* Y2Pd3AgGe4 (P-4m2): r2SCAN unscreened plasma energy of free electrons 5.23 eV, least unscreened plasma energy over polarisations 4.77 eV, lowest plasmon 14.63 eV, plasmonic quality −ε1/ε2 at 633 nm 0.47, sunlight absorbed by an opaque piece 39 %, daylight through a 10 nm film 38 %
* La2Ir3CuSn4 (P-4m2): r2SCAN unscreened plasma energy of free electrons 3.81 eV, least unscreened plasma energy over polarisations 2.04 eV, lowest plasmon 14.21 eV, plasmonic quality −ε1/ε2 at 633 nm 0.18, sunlight absorbed by an opaque piece 43 %, daylight through a 10 nm film 36 %